Calculated properties

PBE+U predicts that Gd3Ag4Si6 (I4/mmm) has a largest local magnetic moment (spin contribution) of 6.910 μB.
r²SCAN predicts that CuInF4 (Cmmm) has a largest local magnetic moment (spin contribution) of 0.149 μB.